Calculated properties

tetragonal CaF₄Mg (I4₁md)
functional: revPBE
remark: doubtful: it includes the strain energy of another functional's geometry
enthalpy of mixing ΔH_mix from the P42/mnm end members MgF₂ and CaF₂: 31.23 meV/atom